When LiAg2(0001) surface (#164) (d_slab = 13.7 Å) is calculated with r2SCAN, the calculated band-gap energy is 0.00 eV.

We ran PBE+D3(BJ) on GaSbTe3 (#160) and found that its lattice parameter along the a axis is 4.115 angstrom and its c is 29.02 angstrom.

We ran r2SCAN on neutral antisite Pd on the Sc sublattice in half-Heusler ScPdSb (#216) (supercell of 24 atoms) and found that its average outward movement of the atoms coordinating the defect site is 0.086 angstrom and its maximum displacement of a host atom from its unrelaxed position is 0.086 angstrom.

We ran PBE on face-centered cubic Au(111) surface (d_slab = 16.5 Å) (remark: doubtful: it includes the strain energy of another functional's geometry) and found that its surface energy σ is 0.58 J m⁻². In the lab, Au (Fm-3m) shows a mean surface energy of 1.37 J/m².